First-principles data

Crystal; Space group; System; Method; Remark; Result
Ag6TeO6; #148; -; SevenNet-0 (machine-learned potential); doubtful: it relaxed to a cell whose proportions differ from the given one's by over 8%; "elastic constant C44 16.97 GPa; ν_VRH 0.387; longitudinal wave velocity of the polycrystalline aggregate 2.857 km/s; transverse sound velocity vt of the polycrystalline aggregate 1.225 km/s; elastic Debye temperature θD 165.4 K"
Hf4TaC5; I4/m; -; PET-OMat-S (machine-learned potential); -; "elastic constant C44 161.9 GPa; ν_VRH 0.205; longitudinal wave velocity of the polycrystalline aggregate 6.138 km/s; transverse sound velocity vt of the polycrystalline aggregate 3.737 km/s; elastic Debye temperature θD 533.5 K"
Ta6VCrMn8; #139; -; PET-OMat-S (machine-learned potential); -; "elastic constant C44 79.70 GPa; ν_VRH 0.288; longitudinal wave velocity of the polycrystalline aggregate 5.242 km/s; transverse sound velocity vt of the polycrystalline aggregate 2.860 km/s; elastic Debye temperature θD 397.0 K"
CrRu3; #221; on the lattice of CrCo3; r²SCAN; -; "elastic constant C44 513.6 GPa; maximum site-projected spin moment 0.031 μ_B; ν_VRH 0.327; longitudinal wave velocity of the polycrystalline aggregate 9.691 km/s; transverse sound velocity vt of the polycrystalline aggregate 4.913 km/s; elastic Debye temperature θD 756.5 K"
Bi2LaGaO6; #146; -; MACE-MPA-0+D3(BJ) (machine-learned potential); -; "elastic constant C44 25.52 GPa; ν_VRH 0.430; longitudinal wave velocity of the polycrystalline aggregate 3.744 km/s; transverse sound velocity vt of the polycrystalline aggregate 1.311 km/s; elastic Debye temperature θD 180.6 K"
MnCrP2; #194; -; HSE06; doubtful; "elastic constant C44 39.39 GPa; ν_VRH 0.323; longitudinal wave velocity of the polycrystalline aggregate 5.531 km/s; transverse sound velocity vt of the polycrystalline aggregate 2.831 km/s; elastic Debye temperature θD 375.1 K"
Sr4CaZn; #123; -; PET-OMAD-S (machine-learned potential); -; "elastic constant C44 12.59 GPa; ν_VRH 0.227; longitudinal wave velocity of the polycrystalline aggregate 3.129 km/s; transverse sound velocity vt of the polycrystalline aggregate 1.861 km/s; elastic Debye temperature θD 177.1 K"
YSc7N8; R-3m; -; SevenNet-0 (machine-learned potential); -; "elastic constant C44 95.92 GPa; ν_VRH 0.273; longitudinal wave velocity of the polycrystalline aggregate 8.393 km/s; transverse sound velocity vt of the polycrystalline aggregate 4.693 km/s; elastic Debye temperature θD 680.7 K"
ZnMnF6; P312; -; PBEsol; -; "elastic constant C44 43.56 GPa; maximum site-projected spin moment 2.695 μ_B; MAE per atom (> 0 for easy axis) -0.009 meV/atom; K_MCA (> 0 for an easy axis) -0.122 MJ/m³; ν_VRH 0.288; longitudinal wave velocity of the polycrystalline aggregate 5.183 km/s"
Li3AcBi2; #164; -; SevenNet-l3i5 (machine-learned potential); -; "elastic constant C44 14.58 GPa; ν_VRH 0.344; longitudinal wave velocity of the polycrystalline aggregate 2.775 km/s; transverse sound velocity vt of the polycrystalline aggregate 1.354 km/s; elastic Debye temperature θD 151.8 K"
Mn4N3; I4/mmm; -; SevenNet-l3i5 (machine-learned potential); -; "elastic constant C44 41.78 GPa; ν_VRH 0.336; longitudinal wave velocity of the polycrystalline aggregate 5.761 km/s; transverse sound velocity vt of the polycrystalline aggregate 2.861 km/s; elastic Debye temperature θD 450.5 K"
RuCuCo; #156; -; PET-OMat-S (machine-learned potential); -; "elastic constant C44 69.91 GPa; ν_VRH 0.292; longitudinal wave velocity of the polycrystalline aggregate 5.542 km/s; transverse sound velocity vt of the polycrystalline aggregate 3.001 km/s; elastic Debye temperature θD 430.0 K"
CsDyO2; #166; -; SevenNet-0 (machine-learned potential); -; "elastic constant C44 20.78 GPa; ν_VRH 0.293; longitudinal wave velocity of the polycrystalline aggregate 4.204 km/s; transverse sound velocity vt of the polycrystalline aggregate 2.275 km/s; elastic Debye temperature θD 284.1 K"
Ta3Co2Cu3; P-62m; -; MACE-MPA-0 (machine-learned potential); -; "elastic constant C44 72.63 GPa; ν_VRH 0.333; longitudinal wave velocity of the polycrystalline aggregate 4.490 km/s; transverse sound velocity vt of the polycrystalline aggregate 2.248 km/s; elastic Debye temperature θD 308.9 K"
Mn6FeGaO2; #225; -; r²SCAN; -; "elastic constant C44 67.40 GPa; maximum site-projected spin moment 3.567 μ_B; ν_VRH 0.189; longitudinal wave velocity of the polycrystalline aggregate 4.857 km/s; transverse sound velocity vt of the polycrystalline aggregate 3.007 km/s; elastic Debye temperature θD 421.3 K"
In7NP3As3; #160; -; SevenNet-0 (machine-learned potential); -; "elastic constant C44 13.81 GPa; ν_VRH 0.337; empirical-model Hv 2.821 GPa; longitudinal wave velocity of the polycrystalline aggregate 3.834 km/s; transverse sound velocity vt of the polycrystalline aggregate 1.900 km/s; elastic Debye temperature θD 214.3 K"